Calculations on BeZn2SeTe2 (P3m1) with PBEsol yield a bulk modulus K of 58 GPa.

With TASK, we obtain for orthorhombic In3As2Sb (Immm, no. 71) (+2% biaxial strain in the (001) plane) a DOS within ~0.2 eV of EF of 0.515 states/eV per atom.

Calculations on triclinic Cu2ZnBr2I2 (P1, no. 1) with r2SCAN yield an average volume per atom of 28 Å^3/atom.

With r2SCAN, we obtain for tetragonal Pd3Al (I4/mmm, no. 139) a mass density of 9.844 g/cm3, a ⟨dNN⟩ of 2.705 Å, a lattice parameter along the a axis of 4.009 Å, a lattice constant c of 7.268 Å and a min. NN distance for Pd of 2.705 Å.

Calculations on trigonal CaZrSeO6 (P312, no. 149) (+1.6% biaxial strain in the (11-20) plane) with PBEsol yield an electron effective mass of 0.55 m0.

With PBEsol+SOC, we obtain for orthorhombic VTiAs2 (Pmc21, no. 26) a DOS within ~0.2 eV of EF of 0.882 states/eV per atom.

With optB86b-vdW, we obtain for trigonal Hf2N2Se (P-3m1, no. 164) a total-energy difference E − E_P63/mmc of 14.44 meV/atom.

With PBEsol, we obtain for Mg2Cd5Se7 (R3m) an electron effective mass of 0.09 m0.

With SevenNet-0 (machine-learned potential), we obtain for KZnInCl6 (P312) (remark: without LO-TO splitting) a highest phonon wavenumber at q = 0 (without LO–TO splitting) of 242 cm^-1.

Calculations on tetragonal Y4PtNi3 (I4/mmm, no. 139) with PBEsol yield an average volume per atom of 19 Å^3/atom.

Calculations on tetragonal TiRh4Zn2Ge (P4/mmm, no. 123) (P4/mmm order with 100% unlike pairs) with HISS yield a DOS within ~0.4 eV of EF of 0.211 states/eV per atom.

Calculations on monoclinic Hf2PtS2Se4 (Cm, no. 8) (+2% uniaxial strain along [001]) with LAK yield an electron effective mass of 1.62 m0.

Calculations on tetragonal CdHgSe2 (P4/mmm, no. 123) with r2SCAN+SOC yield a calculated E_gap of 0.0 eV.

Calculations on triclinic C10H6Br2N2O4 (P-1, no. 2) (at 2 GPa) with HSE06+D3 yield a calculated E_gap of 2.3 eV.

With HSE06, we obtain for wolframite-type InVO4 (P2/c) (+1.6% biaxial strain in the (001) plane) a calculated Eg^dir of 3.018 eV.

Calculations on orthorhombic GeAsSe (Pnna, no. 52) (+2.25% biaxial strain in the (001) plane) with AK13 yield a calculated Eg^dir of 2.091 eV.